First-principles data

formula; space group; system; theory; result
LaCuZnGa₂; I-4m2, No. 119; point defect V_Ga×, 25-atom cell, chemical potentials of the pure elements; r2SCAN meta-GGA; energy of formation 2.1 eV
Ti3Nb2W2N7; P3m1; Pb substituting for W (site 2 of 2), 12.5% Pb; SOGGA; near-Fermi-level density of states (DOS, window half-width ≈ 0.4 eV) 0.404 states/eV per atom
Ga₇P₂As₂Sb₃; Cm, No. 8; point defect Sb_P× (site 2 of 2), 28 atoms/cell; HSEsol+SOC; "calculated widest DOS gap near the Fermi level EF 0.571 eV; calculated gap between the highest occupied and lowest unoccupied levels 0.571 eV"
Ga₆Te₄SeS; Cm, No. 8; atomically thin sheet, 2 monolayers; r2SCAN+D3(BJ); cleaving energy 0.3 J/m2
AuInTe2; P21; (100) surface, 13.7 Å film; HSE06 hybrid DFT; calculated lowest direct bandgap 1.181 eV
Ta₂RuRhCo₂Al₂; P-4m2, No. 115; -; DFT (PBEsol); "near-Fermi-level density of states (DOS, window half-width ≈ 0.4 eV) 0.698 states/eV per atom; spin polarization near EF 16.37 %; largest on-site spin moment 0.831 μB"
zirconium disulphide (ZrS₂); -; atomically thin sheet; HISS; "calculated widest DOS gap near the Fermi level EF 2.553 eV; calculated gap between the highest occupied and lowest unoccupied levels 2.553 eV"
calcium molybdenum oxide (CaMoO₄); I4₁/amd, No. 141; point defect V_Mo×, 48-atom cell, chemical potentials of the pure elements; r2SCAN+rVV10; energy of formation 16.4 eV